DFT results

According to r²SCAN, tetragonal LaCuZnSi<sub>2</sub> (I-4m2) has a 3d-projected electron count per Zn site in the occupied bands of 9.9, a mean energy of the filled zinc 3d states measured from the Fermi level of -8.25 eV, a 3p-projected electron count per Si site in the occupied bands of 3.3 and a mean energy of the filled silicon 3p states measured from the Fermi level of -3.63 eV.
At the r2SCAN+U level, KLi3Cu4F12 (C2/m) shows a 3p-projected electron count per K site in the occupied bands of 6.0, a VBM-referenced center of mass of the occupied K 3p partial DOS of -10.40 eV, a 3d-projected electron count per Cu site in the occupied bands of 9.1, a VBM-referenced center of mass of the occupied Cu 3d partial DOS of -2.74 eV, a 2p-projected electron count per F site in the occupied bands of 5.8 and a VBM-referenced center of mass of the occupied F 2p partial DOS of -2.84 eV.
According to r²SCAN, Li3AtCl2 (Imm2) has a 6p-projected electron count per At site in the occupied bands of 5.7, a VBM-referenced center of mass of the occupied At 6p partial DOS of -1.19 eV, a 3p-projected electron count per Cl site in the occupied bands of 5.8 and a VBM-referenced center of mass of the occupied Cl 3p partial DOS of -3.29 eV.
According to r²SCAN, orthorhombic Ca<sub>2</sub>Au<sub>6</sub>GeSi (Pmmn) has a 5d-projected electron count per Au site in the occupied bands of 9.7, a mean energy of the filled gold 5d states measured from the Fermi level of -5.07 eV, a 4s-projected electron count per Ge site in the occupied bands of 1.6, a mean energy of the filled germanium 4s states measured from the Fermi level of -8.88 eV, a 4p-projected electron count per Ge site in the occupied bands of 3.4 and a mean energy of the filled germanium 4p states measured from the Fermi level of -3.33 eV.
According to r²SCAN, Pd8GeP2 (C2/m) has a 4d-projected electron count per Pd site in the occupied bands of 9.2, a mean energy of the filled palladium 4d states measured from the Fermi level of -3.27 eV, a 4s-projected electron count per Ge site in the occupied bands of 1.4, a mean energy of the filled germanium 4s states measured from the Fermi level of -9.58 eV, a 4p-projected electron count per Ge site in the occupied bands of 2.8 and a mean energy of the filled germanium 4p states measured from the Fermi level of -4.13 eV.
At the r²SCAN level, Hf3Mn2Ru (Cmmm) shows a 5d-projected electron count per Hf site in the occupied bands of 3.1, a mean energy of the filled hafnium 5d states measured from the Fermi level of -2.34 eV, a 3d-projected electron count per Mn site in the occupied bands of 5.9, a mean energy of the filled manganese 3d states measured from the Fermi level of -1.79 eV, a 4d-projected electron count per Ru site in the occupied bands of 7.4 and a mean energy of the filled ruthenium 4d states measured from the Fermi level of -2.69 eV.
According to r2SCAN+rVV10, orthorhombic C<sub>6</sub>H<sub>4</sub>N<sub>4</sub>O<sub>2</sub>Zn (P2<sub>1</sub>2<sub>1</sub>2<sub>1</sub>) has a 3d-projected electron count per Zn site in the occupied bands of 9.9, a VBM-referenced center of mass of the occupied Zn 3d partial DOS of -4.55 eV, a 2p-projected electron count per C site in the occupied bands of 2.6, a VBM-referenced center of mass of the occupied C 2p partial DOS of -5.11 eV, a 2p-projected electron count per O site in the occupied bands of 4.8 and a VBM-referenced center of mass of the occupied O 2p partial DOS of -3.09 eV.
According to r²SCAN, tetragonal CoFeAlS<sub>4</sub> (P4<sub>1</sub>22) has a 3d-projected electron count per Co site in the occupied bands of 7.7, a VBM-referenced center of mass of the occupied Co 3d partial DOS of -1.98 eV, a 3d-projected electron count per Fe site in the occupied bands of 6.4, a VBM-referenced center of mass of the occupied Fe 3d partial DOS of -3.22 eV, a 3p-projected electron count per Al site in the occupied bands of 1.7 and a 3p-projected electron count per S site in the occupied bands of 4.7.
According to r²SCAN, monoclinic Ca<sub>2</sub>AsPO<sub>7</sub> (Cm) has a 4s-projected electron count per As site in the occupied bands of 0.5, a VBM-referenced center of mass of the occupied As 4s partial DOS of -8.43 eV, a 4p-projected electron count per As site in the occupied bands of 1.2, a VBM-referenced center of mass of the occupied As 4p partial DOS of -4.73 eV, a 3p-projected electron count per P site in the occupied bands of 1.1 and a VBM-referenced center of mass of the occupied P 3p partial DOS of -4.67 eV.
At the r2SCAN+rVV10 level, monoclinic thallium gallium diselenide (C2/c) shows a 6s-projected electron count per Tl site in the occupied bands of 1.9, a VBM-referenced center of mass of the occupied Tl 6s partial DOS of -4.65 eV, a 6p-projected electron count per Tl site in the occupied bands of 0.9, a 4s-projected electron count per Ga site in the occupied bands of 1.0, a VBM-referenced center of mass of the occupied Ga 4s partial DOS of -7.36 eV and a 4p-projected electron count per Ga site in the occupied bands of 1.8.
At the r²SCAN level, ScMn5Pt6 (Cmmm) shows a 3d-projected electron count per Sc site in the occupied bands of 1.9, a mean energy of the filled scandium 3d states measured from the Fermi level of -3.36 eV, a 3d-projected electron count per Mn site in the occupied bands of 5.5, a mean energy of the filled manganese 3d states measured from the Fermi level of -3.65 eV, a 5d-projected electron count per Pt site in the occupied bands of 9.1 and a mean energy of the filled platinum 5d states measured from the Fermi level of -3.92 eV.
At the r²SCAN level, rhombohedral CsNaGa<sub>2</sub>H<sub>8</sub> (R-3) shows a 5p-projected electron count per Cs site in the occupied bands of 6.0, a VBM-referenced center of mass of the occupied Cs 5p partial DOS of -6.31 eV, a 4s-projected electron count per Ga site in the occupied bands of 0.9, a VBM-referenced center of mass of the occupied Ga 4s partial DOS of -5.05 eV, a 4p-projected electron count per Ga site in the occupied bands of 2.1 and a VBM-referenced center of mass of the occupied Ga 4p partial DOS of -0.60 eV.
According to r²SCAN, cubic YScAuZn (F-43m) has a 3d-projected electron count per Zn site in the occupied bands of 9.9 and a mean energy of the filled zinc 3d states measured from the Fermi level of -7.39 eV.
At the r2SCAN+rVV10 level, orthorhombic RbCuZrTe2S (Cmcm) shows a 4p-projected electron count per Rb site in the occupied bands of 6.0, a mean energy of the filled rubidium 4p states measured from the Fermi level of -11.80 eV, a 3d-projected electron count per Cu site in the occupied bands of 9.7, a mean energy of the filled copper 3d states measured from the Fermi level of -2.74 eV, a 4d-projected electron count per Zr site in the occupied bands of 2.8 and a mean energy of the filled zirconium 4d states measured from the Fermi level of -3.34 eV.
At the r2SCAN+U level, Fr4NpF10 (I4/m) shows a 6d-projected electron count per Np site in the occupied bands of 1.3, a VBM-referenced center of mass of the occupied Np 6d partial DOS of -4.64 eV, a 5f-projected electron count per Np site in the occupied bands of 3.3, a VBM-referenced center of mass of the occupied Np 5f partial DOS of -2.93 eV, a 2p-projected electron count per F site in the occupied bands of 5.5 and a VBM-referenced center of mass of the occupied F 2p partial DOS of -2.64 eV.
At the r²SCAN level, orthorhombic Mg<sub>3</sub>MnN<sub>4</sub> (Pmn2<sub>1</sub>) shows a 3d-projected electron count per Mn site in the occupied bands of 5.0, a mean energy of the filled manganese 3d states measured from the Fermi level of -4.46 eV, a 2p-projected electron count per N site in the occupied bands of 4.5 and a mean energy of the filled nitrogen 2p states measured from the Fermi level of -3.23 eV.
According to r²SCAN, SrGeRuO5 (C2/c) has a 4s-projected electron count per Ge site in the occupied bands of 0.5, a VBM-referenced center of mass of the occupied Ge 4s partial DOS of -8.63 eV, a 4p-projected electron count per Ge site in the occupied bands of 1.0, a VBM-referenced center of mass of the occupied Ge 4p partial DOS of -5.56 eV, a 4d-projected electron count per Ru site in the occupied bands of 5.9 and a VBM-referenced center of mass of the occupied Ru 4d partial DOS of -3.51 eV.
According to r²SCAN, cubic ZrPdAgZn (F-43m) has a 3d-projected electron count per Zn site in the occupied bands of 10 and a mean energy of the filled zinc 3d states measured from the Fermi level of -7.24 eV.
At the r2SCAN+rVV10 level, triclinic C<sub>20</sub>H<sub>28</sub>Cd<sub>3</sub>N<sub>2</sub>O<sub>20</sub> (P-1) shows a 2p-projected electron count per C site in the occupied bands of 2.5, a VBM-referenced center of mass of the occupied C 2p partial DOS of -5.17 eV, a 2p-projected electron count per O site in the occupied bands of 4.9 and a VBM-referenced center of mass of the occupied O 2p partial DOS of -3.84 eV.
According to r2SCAN+U, triclinic BaSr<sub>2</sub>CuF<sub>8</sub> (P-1) has a 5p-projected electron count per Ba site in the occupied bands of 5.9, a VBM-referenced center of mass of the occupied Ba 5p partial DOS of -8.63 eV, a 3d-projected electron count per Cu site in the occupied bands of 9.1, a VBM-referenced center of mass of the occupied Cu 3d partial DOS of -2.31 eV, a 2p-projected electron count per F site in the occupied bands of 5.8 and a VBM-referenced center of mass of the occupied F 2p partial DOS of -1.56 eV.
At the r2SCAN+rVV10 level, 3R-molybdenum diselenide (R3m) shows a 4d-projected electron count per Mo site in the occupied bands of 5.2, a VBM-referenced center of mass of the occupied Mo 4d partial DOS of -3.02 eV, a 4p-projected electron count per Se site in the occupied bands of 4.2 and a VBM-referenced center of mass of the occupied Se 4p partial DOS of -3.55 eV.
According to r2SCAN+rVV10, NaHoSe2 (R-3m) has a 5d-projected electron count per Ho site in the occupied bands of 1.8, a 4p-projected electron count per Se site in the occupied bands of 4.9 and a VBM-referenced center of mass of the occupied Se 4p partial DOS of -1.75 eV.
According to r2SCAN+rVV10, rhombohedral PaOI<sub>2</sub> (R3m) has a 6d-projected electron count per Pa site in the occupied bands of 1.8, a VBM-referenced center of mass of the occupied Pa 6d partial DOS of -4.90 eV, a 5f-projected electron count per Pa site in the occupied bands of 1.7, a VBM-referenced center of mass of the occupied Pa 5f partial DOS of -2.25 eV, a 2p-projected electron count per O site in the occupied bands of 4.5 and a VBM-referenced center of mass of the occupied O 2p partial DOS of -5.69 eV.
At the r2SCAN+rVV10 level, monoclinic Sn<sub>4</sub>SbAsSe<sub>2</sub> (P2/m) shows a 5s-projected electron count per Sn site in the occupied bands of 1.7, a mean energy of the filled tin 5s states measured from the Fermi level of -6.39 eV, a 5p-projected electron count per Sn site in the occupied bands of 2.0, a 5s-projected electron count per Sb site in the occupied bands of 1.6, a mean energy of the filled antimony 5s states measured from the Fermi level of -9.38 eV and a 5p-projected electron count per Sb site in the occupied bands of 3.5.